## Ta(CH3)3(NH)Cl2* → Ta(CH3)2(NH)Cl2* + CH3* on the N-terminated ε-TaN(10-11) surface
rev-vdW-DF2 results
Ta-C distance in the transition state (breaking bond): 2.95 Å
magnitude of the transition state's imaginary frequency (rigid slab): 78 cm-1
net Bader charge on the adsorbate in the transition state: -1.55 e
zero-point correction to the forward barrier: -0.02 eV